Simulation summary

a free-standing (010) film of 4 cation layers cut from polar orthorhombic (Pca21) HfO2, polar axis c, in-plane lattice relaxed, with areas as cut, bare
functional: PBEsol on r²SCAN+rVV10 geometries
remark: not checked against measurements
surface energy (mean of both faces): 1.87 J/m²
energy relative to the bulk monoclinic (P21/c) phase: 829.8 meV per cation
energy of the crystal that it was cut from relative to the bulk monoclinic (P21/c) phase: 60.0 meV per cation
magnitude of the difference between its faces' vacuum levels: 0.00 eV

freestanding ZrO2 membrane with (010) faces and 6 cation layers, derived from the polar oIII polymorph (Pca2_1), polar axis [001], HCl-covered surfaces (2 HCl/27 Å² each)
functional: LDA on r²SCAN+rVV10 geometries
remark: not checked against measurements
surface energy (mean of both faces, relative to the crystal and free HCl at 0 K): -0.57 J/m²
energy relative to the bulk monoclinic (P21/c) phase and free HCl at 0 K: -120.3 meV per cation
energy of the crystal that it was cut from relative to the bulk monoclinic (P21/c) phase: 40.1 meV per cation
energy change from the bare film (per HCl taken up, negative if favorable): -2.096 eV

a free-standing (100) film of 6 cation layers cut from antipolar orthorhombic (Pbca) Hf0.5Zr0.5O2, indexed on a 10.0 × 5.2 × 5.1 Å cell, Hf and Zr in alternate planes, with 2 × (O replaced by 2 F) on each face per 27 Å² cell
functional: r²SCAN on r²SCAN+rVV10 geometries
remark: not checked against measurements
surface energy (mean of both faces, relative to the crystal and free HF and H2O at 0 K): -1.16 J/m²
energy relative to the bulk monoclinic (P21/c) phase and free HF and H2O at 0 K: -278.3 meV per cation
energy of the crystal that it was cut from relative to the bulk monoclinic (P21/c) phase: 40.9 meV per cation
energy change from the bare film (per O replaced by 2 F, taking up HF and giving off H2O, negative if favorable): -2.601 eV
magnitude of the difference between its faces' vacuum levels: 0.00 eV